Calculated properties

WC predicts that the Al4InPSb4(100) surface in I-4 (19.2 Å film) (remark: doubtful: it includes the strain energy of another functional's geometry) has a surface energy γ of 0.94 J/m^2.